Relaxed structures from a DFT study of interstitial O near the interface of amorphous HfO2 on amorphous InGa3Zn2O8

They can include metastable forms and reference structures, such as a clean host or a free molecule. Learned potentials proposed many of the starting structures, and made any amorphous part.

A periodic cell (Ga30Hf40In10O161Zn20), relaxed in HSE06:
261
Lattice="11 0 0 0 11 0 0 0 25.96" pbc="T T T"
O 6.301 8.395 0.019
Ga 0.897 4.834 0.17
O 0.697 1.329 0.391
Ga 1.833 9.347 0.572
O 4.534 5.735 0.738
O 4.321 10.983 0.675
O 10.304 5.822 0.934
O 0.52 8.074 0.853
O 3.47 8.449 0.916
Zn 4.808 1.878 1.016
In 9.806 2.433 1.119
O 7.748 9.958 1.298
Zn 7.338 0.84 1.704
O 1.852 5.497 1.659
O 7.21 5.835 1.706
Zn 7.103 7.955 1.783
In 9.815 9.79 1.831
O 1.073 10.359 1.959
Ga 1.442 1.274 2.15
O 6.263 2.61 2.148
Zn 5.735 4.568 2.099
Ga 4.526 9.765 2.104
O 3.188 2.019 2.202
Ga 0.537 6.755 2.265
O 0.622 3.009 2.4
O 9.035 7.763 2.354
O 9.381 0.847 2.478
Ga 8.916 5.608 2.546
In 3.488 6.757 2.454
O 8.942 3.719 2.562
Zn 2.644 3.835 2.71
O 5.238 8.067 2.869
O 5.796 0.042 2.982
O 1.746 7.836 3.143
O 4.246 4.914 3.379
O 10.616 5.781 3.544
O 3.366 10.151 3.486
Zn 7.592 2.856 3.635
Zn 4.065 0.991 3.729
Ga 1.532 9.64 3.74
Ga 0.173 4.053 3.888
O 10.306 9.625 3.974
O 1.189 0.738 4.092
O 8.207 6.044 4.305
In 10.098 0.771 4.511
In 9.055 7.955 4.501
Ga 6.757 10.641 4.473
O 1.907 4.276 4.562
Ga 5.443 7.879 4.726
O 7.1 8.878 4.688
O 8.026 0.962 4.94
O 3.479 6.904 4.9
O 10.265 2.947 5.037
O 6.611 3.572 5.083
Ga 3.461 5.064 5.166
O 3.686 1.952 5.291
Ga 7.222 5.195 5.552
O 1.613 9.287 5.592
O 5.904 6.438 5.723
O 5.862 0.225 5.97
In 1.906 1.242 6.035
Zn 5.066 2.919 6.159
Ga 2.767 8.024 6.152
O 4.577 8.691 6.355
O 9.726 7.898 6.46
O 10.799 0.307 6.559
Zn 0.026 9.301 6.714
Ga 7.423 1.103 6.764
Ga 10.448 3.398 6.805
O 4.069 4.536 6.84
Ga 4.74 10.379 7.125
O 1.043 2.626 7.326
O 10.53 5.143 7.293
O 7.933 5.197 7.276
Zn 5.654 7.218 7.43
O 3.023 10.996 7.401
O 9.068 2.329 7.549
O 6.293 2.326 7.565
Ga 9.1 6.627 7.631
O 2.038 7.441 7.73
O 8.278 10.752 7.768
Ga 9.879 0.645 8.17
O 7.385 7.655 8.242
Zn 0.905 5.907 8.282
O 5.763 10.421 8.63
In 7.675 3.612 8.659
O 0.413 9.794 8.679
Ga 4.192 4.68 8.776
O 4.521 6.658 8.898
Ga 7.421 9.422 8.867
Ga 2.198 10.346 8.924
Zn 1.76 2.661 9.043
Zn 5.417 1.572 9.198
O 3.748 2.906 9.197
O 10.174 6.899 9.218
Ga 2.827 7.402 9.482
O 6.002 4.646 9.572
O 2.342 5.482 9.608
O 3.445 9.187 9.627
O 1.941 0.793 9.982
O 9.87 0.973 9.986
O 7.157 2.056 10.05
Ga 10.709 8.691 10.03
O 8.922 9.298 10.125
In 6.269 6.65 10.228
O 8.838 4.177 10.433
O 6.38 8.835 10.501
O 1.319 7.84 10.639
O 1.037 3.178 10.741
Ga 9.512 5.885 10.684
Ga 4.84 9.922 10.721
O 4.779 0.747 10.801
Ga 8.298 0.961 10.988
Zn 0.446 0.452 11.099
O 8.1 6.863 11.196
In 3.255 2.014 11.287
Ga 1.759 4.816 11.382
Zn 7.157 3.488 11.495
O 10.944 5.4 11.701
Ga 7.92 8.799 11.684
O 3.429 4.044 11.764
O 4.992 6.735 11.878
O 0.046 9.593 11.872
In 10.19 3.205 12.065
O 7.669 10.68 12.142
O 8.261 2.124 12.478
Ga 1.089 8.055 12.545
O 4.512 9.489 12.461
Ga 4.618 5.125 12.558
O 10.822 1.279 12.708
O 6.155 4.184 12.882
O 2.07 6.359 12.88
O 2.621 0.982 12.959
Zn 5.634 8.11 13.209
O 1.091 3.703 13.335
O 7.553 8.26 13.398
Zn 10.289 10.454 13.438
O 10.544 7.426 13.493
Zn 3.357 10.289 13.683
O 9.511 4.377 13.754
Hf 0.219 5.53 13.897
Hf 7.264 0.781 13.983
O 2.052 8.673 14.114
Hf 1.285 1.885 14.151
O 5.518 1.927 14.338
O 4.328 5.272 14.428
Zn 8.842 7.393 14.528
O 8.813 10.648 14.677
Hf 3.16 6.971 14.756
Hf 5.764 3.918 14.916
O 4.91 7.988 15.004
O 0.5 10.991 15.049
O 8.087 2.107 15.344
O 6.053 10.637 15.263
O 10.664 2.413 15.361
O 1.674 5.684 15.38
O 2.59 2.338 15.618
O 3.24 10.644 15.609
O 7.262 4.946 15.68
O 10.118 5.819 15.702
Hf 9.196 3.931 15.768
Hf 4.624 1.09 16.026
Hf 9.703 0.848 16.06
Hf 1.497 9.576 16.224
O 7.913 7.661 16.285
Hf 6.165 8.901 16.454
O 5.003 3.158 16.58
O 2.688 7.73 16.63
O 0.013 8.048 16.664
O 0.107 3.987 17.142
Hf 0.71 6.151 17.092
O 10.38 10.393 17.325
Hf 1.931 3.017 17.358
O 5.531 7.226 17.534
O 5.955 1.02 17.578
Hf 7.194 5.946 17.614
O 8.604 4.372 17.702
Hf 9.291 8.572 17.707
O 7.651 9.797 17.74
O 9.441 1.733 17.892
O 3.484 1.788 18.016
O 5.045 9.622 18.04
O 2.177 10.022 17.999
O 2.29 4.898 18.057
O 5.755 4.649 18.35
Hf 3.715 8.049 18.446
O 1.004 1.656 18.519
Hf 5.307 2.644 18.659
O 8.517 7 18.765
Hf 10.081 3.517 18.9
O 10.812 5.752 18.957
O 1.683 7.525 19.047
Hf 10.232 0.266 19.212
Hf 6.517 10.882 19.223
Hf 2.776 0.414 19.39
O 10.303 8.947 19.43
O 6.358 5.264 19.509
O 7.002 2.107 19.707
O 3.851 6.451 19.73
Hf 1.792 5.635 19.945
O 4.747 0.875 20.007
O 3.317 9.405 20.144
O 8.425 10.787 20.118
O 0.795 3.829 20.26
O 8.949 4.421 20.341
O 9.984 1.946 20.412
O 0.924 10.892 20.373
O 4.639 3.452 20.46
Hf 9.519 6.352 20.526
Hf 1.053 8.821 20.551
O 6.224 9.7 20.93
O 2.533 1.743 21.052
Hf 7.546 3.236 21.284
Hf 4.756 5.37 21.25
O 0.417 6.836 21.276
O 8.197 7.661 21.354
Hf 0.653 2.176 21.474
O 2.659 5.546 21.772
Hf 8.198 9.619 21.801
Hf 4.458 9.053 21.895
Hf 4.315 2.016 22.008
O 6.683 4.925 21.999
O 10.357 9.447 21.963
O 5.354 7.186 22.058
O 2.361 8.413 22.181
O 6.295 2.097 22.534
O 4.294 10.968 22.538
O 9.181 5.694 22.552
O 8.715 2.766 22.89
O 4.276 3.966 22.916
Hf 7.287 6.694 22.982
O 0.522 3.386 23.083
Hf 1.675 6.763 23.101
O 0.536 0.886 23.223
O 7.189 8.738 23.446
O 8.745 10.724 23.502
Hf 9.749 4.255 23.808
Hf 10.737 10.13 23.768
O 3.236 1.703 24.039
O 0.399 8.189 24.005
O 4.323 8.924 24.033
Hf 7.16 2.207 24.438
O 3.144 6.351 24.412
O 0.333 5.76 24.495
O 5.828 5.957 24.484
Hf 3.982 10.855 24.581
O 6.144 0.307 24.729
Hf 1.335 2.151 24.664
Hf 4.187 4.474 24.806
O 8.438 6.759 24.782
O 8.09 3.967 24.992
O 1.975 10.288 24.979
Hf 7.55 9.915 25.131
O 5.474 3.006 25.421
Hf 10.225 7.332 25.4
Hf 4.665 7.448 25.374
O 10.722 3.465 25.515
O 2.366 3.816 25.461
O 9.659 9.412 25.519
Zn 7.285 5.499 25.799
O 8.281 1.344 25.907

A periodic cell (Ga30Hf40In10O161Zn20, charge -1, net moment 1 μB), relaxed in HSE06:
261
Lattice="11 0 0 0 11 0 0 0 25.96" pbc="T T T"
O 6.315 8.361 0.011
Ga 0.912 4.814 0.148
O 0.713 1.311 0.391
Ga 1.845 9.324 0.57
O 4.544 5.71 0.745
O 4.311 10.968 0.702
O 10.314 5.807 0.925
O 0.517 8.069 0.856
O 3.483 8.424 0.907
Zn 4.825 1.859 1.018
In 9.827 2.435 1.113
O 7.761 9.934 1.295
O 1.858 5.487 1.647
Zn 7.359 0.819 1.692
O 7.222 5.819 1.696
Zn 7.114 7.941 1.77
In 9.828 9.777 1.812
O 1.094 10.346 1.959
Ga 1.456 1.266 2.14
Zn 5.741 4.555 2.082
Ga 4.534 9.75 2.111
O 3.2 2.013 2.206
O 6.278 2.601 2.155
Ga 0.543 6.742 2.254
O 0.632 3.004 2.393
In 3.495 6.748 2.434
O 9.039 7.745 2.356
O 9.395 0.839 2.472
Ga 8.922 5.608 2.544
O 8.965 3.716 2.574
Zn 2.646 3.83 2.699
O 5.247 8.059 2.862
O 5.803 0.037 2.976
O 1.753 7.826 3.134
O 4.246 4.915 3.377
O 10.621 5.781 3.541
O 3.381 10.135 3.503
Zn 7.6 2.853 3.636
Zn 4.07 0.984 3.732
Ga 1.54 9.633 3.728
Ga 0.162 4.047 3.873
O 10.299 9.624 3.962
O 1.19 0.743 4.081
O 8.211 6.041 4.309
In 10.094 0.769 4.496
In 9.045 7.961 4.492
Ga 6.758 10.654 4.473
O 1.898 4.272 4.552
Ga 5.433 7.897 4.719
O 7.094 8.89 4.696
O 8.02 0.984 4.929
O 3.474 6.918 4.898
O 10.26 2.947 5.033
O 6.613 3.577 5.085
Ga 3.444 5.076 5.149
O 3.68 1.966 5.282
Ga 7.21 5.206 5.551
O 1.593 9.296 5.576
O 5.897 6.456 5.713
O 5.848 0.257 5.953
In 1.884 1.288 6.016
Ga 2.754 8.043 6.136
Zn 5.051 2.943 6.153
O 4.559 8.724 6.34
O 10.777 0.331 6.545
O 9.708 7.92 6.452
Zn 0.008 9.325 6.695
Ga 7.407 1.148 6.753
Ga 10.413 3.42 6.799
O 4.05 4.56 6.822
Ga 4.712 10.421 7.105
O 1.013 2.652 7.318
O 7.904 5.222 7.282
O 10.496 5.166 7.278
O 2.988 0.027 7.381
Zn 5.627 7.243 7.411
O 9.035 2.353 7.548
O 6.268 2.352 7.569
Ga 9.058 6.66 7.623
O 1.991 7.486 7.707
O 8.253 10.781 7.743
Ga 9.856 0.659 8.165
O 7.353 7.699 8.215
Zn 0.861 5.949 8.265
O 5.73 10.478 8.61
In 7.63 3.642 8.679
O 0.361 9.849 8.664
Ga 4.156 4.719 8.756
Ga 7.371 9.467 8.836
O 4.477 6.71 8.87
Ga 2.158 10.39 8.908
Zn 1.739 2.7 9.029
Zn 5.367 1.629 9.209
O 3.713 2.945 9.174
O 10.127 6.933 9.204
Ga 2.789 7.45 9.45
O 5.952 4.702 9.531
O 2.312 5.526 9.569
O 3.406 9.232 9.608
O 1.889 0.83 9.97
O 9.817 1.017 9.983
Ga 10.657 8.727 10.006
O 7.094 2.119 10.085
O 8.871 9.348 10.092
In 6.226 6.688 10.203
O 8.79 4.207 10.436
O 6.316 8.871 10.465
O 1.277 7.888 10.591
O 1.04 3.227 10.735
Ga 9.464 5.915 10.681
Ga 4.787 9.967 10.723
O 4.694 0.787 10.785
Ga 8.242 1.007 10.993
Zn 0.396 0.47 11.083
O 8.056 6.911 11.165
In 3.178 2.061 11.306
Ga 1.746 4.902 11.352
Zn 7.177 3.526 11.592
Ga 7.86 8.858 11.637
O 3.402 4.094 11.725
O 10.918 5.438 11.652
O 10.989 9.614 11.843
O 4.97 6.762 11.862
In 10.206 3.209 12.03
O 7.56 10.723 12.107
O 8.266 2.129 12.5
Ga 4.59 5.157 12.547
Ga 1.053 8.083 12.505
O 4.456 9.54 12.461
O 10.846 1.306 12.706
O 2.018 6.391 12.793
O 6.07 4.155 12.933
O 2.599 1.064 13.011
Zn 5.582 8.152 13.184
O 1.04 3.731 13.347
O 7.49 8.341 13.341
Zn 10.32 10.514 13.44
O 10.503 7.462 13.481
O 9.405 4.446 13.604
Zn 3.291 10.343 13.694
Hf 0.179 5.551 13.854
Hf 7.2 0.728 14.013
O 2.015 8.714 14.041
Hf 1.27 1.948 14.245
O 5.455 1.922 14.447
O 4.203 5.306 14.39
Zn 8.84 7.613 14.466
O 8.809 10.63 14.641
Hf 3.121 7.068 14.737
Hf 5.527 3.905 14.97
O 4.933 7.966 14.987
O 0.49 0.052 15.075
O 10.537 2.473 15.314
O 1.643 5.798 15.294
O 6.041 10.593 15.28
O 8.028 2.017 15.368
Hf 9.009 3.895 15.545
O 3.189 10.624 15.634
O 2.564 2.372 15.692
O 7.106 4.861 15.672
O 10.151 5.635 15.663
Hf 9.694 0.84 16.056
Hf 4.585 1.019 16.134
O 7.992 7.684 16.211
Hf 1.447 9.585 16.319
Hf 6.2 8.838 16.445
O 2.728 7.846 16.601
O 4.811 3.277 16.71
O 10.997 7.973 16.671
Hf 0.653 6.035 17.039
O 0.371 3.879 17.278
O 10.406 10.338 17.289
Hf 2.21 3.077 17.548
O 8.754 4.314 17.532
O 5.591 7.149 17.516
O 6.034 1.12 17.58
Hf 7.193 5.772 17.619
Hf 9.292 8.512 17.726
O 7.666 9.763 17.733
O 3.573 1.508 17.93
O 9.537 1.652 17.91
O 2.399 5.196 17.869
O 5.046 9.619 17.963
O 2.092 10.003 18.091
Hf 3.767 8.017 18.443
O 1.156 1.678 18.676
Hf 5.347 2.736 18.728
O 6.237 4.575 18.766
O 8.472 6.909 18.757
Hf 10.13 3.445 18.853
O 10.849 5.772 18.946
O 1.808 7.506 19.134
Hf 10.33 0.207 19.223
Hf 6.587 10.933 19.2
O 3.311 3.839 19.264
Hf 2.832 0.392 19.443
O 10.372 8.912 19.415
O 7.111 1.967 19.678
O 4.048 6.48 19.762
Hf 1.869 5.557 19.889
O 4.797 0.908 20.044
O 3.41 9.394 20.147
O 8.503 10.718 20.082
O 0.719 3.873 20.314
O 8.889 4.366 20.251
O 10.046 1.878 20.401
Hf 9.545 6.266 20.517
O 0.989 10.87 20.465
Hf 1.106 8.778 20.556
O 5.248 3.35 20.758
O 6.266 9.694 20.9
O 2.635 1.805 21.078
Hf 7.427 3.201 21.229
Hf 4.746 5.336 21.287
O 0.448 6.806 21.282
O 8.253 7.637 21.345
Hf 0.714 2.149 21.431
O 2.699 5.532 21.749
Hf 8.23 9.601 21.777
O 6.741 5.035 21.869
Hf 4.519 9.018 21.883
O 10.369 9.418 21.966
Hf 4.403 1.942 22.075
O 5.354 7.139 22.107
O 2.411 8.387 22.185
O 9.226 5.663 22.546
O 6.368 1.979 22.627
O 4.342 10.919 22.569
O 8.691 2.781 22.853
O 4.269 3.933 22.943
Hf 7.318 6.694 22.962
O 0.566 3.341 23.078
Hf 1.69 6.742 23.074
O 0.57 0.86 23.218
O 7.167 8.738 23.409
O 8.759 10.698 23.502
Hf 9.781 4.192 23.755
Hf 10.753 10.114 23.752
O 0.437 8.175 24.005
O 4.338 8.888 24.044
O 3.284 1.66 24.082
O 3.165 6.308 24.404
Hf 7.211 2.195 24.469
O 0.362 5.742 24.488
O 5.86 5.914 24.487
Hf 4.009 10.806 24.609
Hf 1.367 2.116 24.656
O 6.171 0.275 24.801
Hf 4.203 4.442 24.825
O 8.447 6.796 24.772
O 8.144 3.958 25.002
O 1.998 10.27 24.987
Hf 7.568 9.87 25.113
O 5.51 2.993 25.443
Hf 10.252 7.308 25.379
Hf 4.684 7.408 25.353
O 10.75 3.439 25.497
O 2.388 3.781 25.48
O 9.681 9.395 25.516
Zn 7.332 5.494 25.785
O 8.334 1.33 25.926

A periodic cell (Ga30Hf40In10O161Zn20, charge -2), relaxed in HSE06:
261
Lattice="11 0 0 0 11 0 0 0 25.96" pbc="T T T"
O 6.304 8.356 0.017
Ga 0.931 4.819 0.129
O 0.72 1.314 0.406
Ga 1.848 9.332 0.564
O 4.316 10.969 0.717
O 4.546 5.71 0.753
O 10.321 5.817 0.918
O 0.503 8.091 0.864
O 3.479 8.421 0.909
Zn 4.831 1.862 1.008
In 9.845 2.442 1.118
O 7.771 9.927 1.293
O 1.859 5.492 1.641
Zn 7.368 0.812 1.68
O 7.228 5.817 1.69
Zn 7.116 7.939 1.764
In 9.835 9.774 1.804
O 1.11 10.348 1.967
Ga 1.466 1.267 2.145
Zn 5.736 4.556 2.057
Ga 4.539 9.747 2.112
O 3.209 2.016 2.212
O 6.276 2.605 2.161
Ga 0.543 6.744 2.245
O 0.642 3.005 2.405
In 3.498 6.748 2.426
O 9.035 7.74 2.363
O 9.405 0.837 2.475
Ga 8.926 5.615 2.538
O 8.979 3.722 2.582
Zn 2.643 3.834 2.695
O 5.251 8.059 2.864
O 5.813 0.037 2.978
O 1.756 7.823 3.133
O 4.245 4.915 3.378
O 10.624 5.788 3.54
O 3.393 10.132 3.515
Zn 7.598 2.862 3.627
Zn 4.083 0.987 3.729
Ga 1.55 9.63 3.725
Ga 0.156 4.052 3.875
O 10.299 9.622 3.961
O 1.194 0.744 4.086
O 8.214 6.037 4.311
In 10.096 0.767 4.493
In 9.044 7.96 4.49
Ga 6.763 10.655 4.476
O 1.894 4.276 4.556
Ga 5.43 7.899 4.719
O 7.093 8.89 4.705
O 8.024 0.982 4.934
O 3.477 6.923 4.899
O 10.259 2.949 5.036
O 6.62 3.571 5.092
Ga 3.442 5.081 5.143
O 3.684 1.966 5.283
Ga 7.21 5.205 5.551
O 1.59 9.296 5.573
O 5.897 6.457 5.71
O 5.847 0.26 5.952
In 1.884 1.298 6.013
Ga 2.753 8.047 6.135
Zn 5.05 2.95 6.154
O 4.557 8.729 6.342
O 9.706 7.92 6.45
O 10.771 0.335 6.544
Zn 0.002 9.33 6.687
Ga 7.405 1.156 6.753
Ga 10.404 3.421 6.801
O 4.047 4.567 6.816
Ga 4.707 10.428 7.104
O 1.006 2.657 7.317
O 7.897 5.223 7.285
O 10.489 5.168 7.276
O 2.98 0.028 7.378
Zn 5.624 7.243 7.409
O 6.263 2.353 7.572
O 9.028 2.356 7.552
Ga 9.044 6.668 7.623
O 1.98 7.492 7.7
O 8.246 10.784 7.741
Ga 9.85 0.657 8.167
O 7.349 7.707 8.202
Zn 0.847 5.956 8.266
O 5.723 10.484 8.61
In 7.616 3.644 8.689
O 0.346 9.855 8.658
Ga 4.14 4.724 8.75
Ga 7.36 9.471 8.834
O 4.466 6.722 8.863
Ga 2.147 10.393 8.905
Zn 1.735 2.703 9.026
Zn 5.348 1.648 9.215
O 3.703 2.949 9.157
O 10.113 6.935 9.201
Ga 2.78 7.455 9.441
O 5.934 4.713 9.514
O 2.306 5.527 9.555
O 3.395 9.239 9.607
O 1.869 0.832 9.961
O 9.8 1.022 9.984
Ga 10.641 8.733 10.002
O 7.071 2.131 10.102
O 8.857 9.352 10.087
In 6.205 6.688 10.207
O 8.77 4.205 10.435
O 6.303 8.87 10.457
O 1.264 7.891 10.567
O 1.054 3.225 10.74
Ga 9.446 5.911 10.676
Ga 4.78 9.976 10.722
O 4.662 0.794 10.775
Ga 8.223 1.012 10.997
Zn 0.384 0.468 11.084
O 8.04 6.913 11.151
In 3.148 2.066 11.317
Ga 1.749 4.913 11.35
Zn 7.181 3.535 11.635
O 10.903 5.421 11.628
Ga 7.848 8.862 11.634
O 3.409 4.098 11.709
O 10.978 9.614 11.829
O 4.955 6.766 11.864
In 10.21 3.198 12.033
O 7.534 10.723 12.1
O 8.258 2.12 12.508
Ga 1.047 8.074 12.482
O 4.465 9.56 12.464
Ga 4.576 5.163 12.562
O 10.846 1.303 12.706
O 2.003 6.376 12.744
O 2.582 1.066 13.018
O 6.054 4.167 12.96
Zn 5.577 8.158 13.183
O 7.487 8.335 13.333
O 1.029 3.732 13.352
O 10.483 7.463 13.441
Zn 10.329 10.517 13.447
O 9.372 4.433 13.571
Zn 3.275 10.344 13.694
Hf 0.152 5.551 13.828
Hf 7.184 0.72 14.025
O 2.02 8.71 13.989
Hf 1.27 1.957 14.28
O 4.161 5.314 14.393
O 5.447 1.936 14.472
Zn 8.844 7.624 14.469
O 8.805 10.627 14.634
Hf 3.105 7.093 14.746
Hf 5.468 3.908 15.006
O 4.94 7.959 14.98
O 0.482 0.059 15.086
O 10.514 2.48 15.309
O 1.585 5.877 15.253
O 6.027 10.588 15.272
O 8.015 1.996 15.382
Hf 8.97 3.887 15.522
O 10.108 5.615 15.619
O 3.164 10.614 15.633
O 2.584 2.376 15.688
O 7.069 4.835 15.695
Hf 9.685 0.841 16.063
Hf 4.556 1.009 16.148
O 8.005 7.69 16.206
Hf 6.205 8.833 16.441
Hf 1.434 9.593 16.361
O 2.754 7.908 16.59
O 4.732 3.313 16.744
O 10.989 7.973 16.674
Hf 0.595 5.998 17.03
O 0.406 3.848 17.292
O 10.4 10.338 17.294
O 8.782 4.31 17.517
O 5.615 7.14 17.507
O 5.996 1.151 17.589
Hf 2.301 3.139 17.592
Hf 7.201 5.75 17.643
O 2.347 5.287 17.741
Hf 9.29 8.519 17.731
O 7.663 9.78 17.714
O 3.533 1.441 17.902
O 9.552 1.647 17.915
O 5.043 9.614 17.938
O 2.032 10.005 18.14
Hf 3.787 8.002 18.44
O 1.16 1.7 18.758
Hf 5.246 2.767 18.786
O 6.25 4.571 18.8
O 8.492 6.9 18.755
Hf 10.165 3.432 18.856
O 10.882 5.758 18.961
Hf 10.35 0.205 19.235
O 1.867 7.476 19.165
Hf 6.59 10.966 19.183
O 3.359 3.693 19.288
O 10.388 8.885 19.411
Hf 2.807 0.416 19.472
O 7.11 1.943 19.698
O 4.107 6.433 19.707
Hf 1.99 5.462 19.789
O 4.777 0.937 20.06
O 3.439 9.394 20.143
O 8.515 10.699 20.061
O 0.745 3.873 20.331
O 8.915 4.364 20.253
O 10.032 1.874 20.415
Hf 9.58 6.265 20.522
Hf 1.128 8.75 20.537
O 0.974 10.844 20.491
O 5.341 3.34 20.816
O 6.269 9.704 20.873
O 2.62 1.699 21.197
Hf 7.463 3.18 21.226
Hf 4.781 5.315 21.257
O 0.439 6.839 21.311
O 8.26 7.633 21.342
Hf 0.718 2.152 21.43
O 2.743 5.555 21.705
Hf 8.221 9.601 21.761
O 6.775 5.03 21.885
Hf 4.54 9.02 21.878
O 10.34 9.417 21.967
Hf 4.431 1.934 22.068
O 5.367 7.132 22.081
O 2.434 8.392 22.183
O 9.247 5.666 22.559
O 4.403 10.913 22.593
O 6.398 1.958 22.656
O 8.723 2.766 22.869
O 4.263 3.921 22.935
Hf 7.326 6.692 22.948
Hf 1.705 6.74 23.029
O 0.599 3.342 23.088
O 0.545 0.865 23.241
O 7.132 8.743 23.388
O 8.738 10.694 23.502
Hf 9.807 4.185 23.748
Hf 10.736 10.113 23.737
O 0.462 8.187 24.005
O 4.333 8.877 24.049
O 3.309 1.653 24.114
O 3.17 6.289 24.397
Hf 7.234 2.202 24.479
O 0.38 5.748 24.482
O 5.863 5.914 24.487
Hf 4.032 10.802 24.616
Hf 1.386 2.098 24.66
O 6.191 0.274 24.843
Hf 4.207 4.434 24.805
O 8.447 6.842 24.773
O 8.162 3.978 24.995
O 2.018 10.29 24.997
Hf 7.566 9.842 25.099
Hf 4.676 7.397 25.344
Hf 10.268 7.312 25.361
O 5.529 3.004 25.452
O 10.767 3.442 25.5
O 2.404 3.773 25.49
O 9.681 9.399 25.509
Zn 7.347 5.512 25.772
O 8.356 1.356 25.948
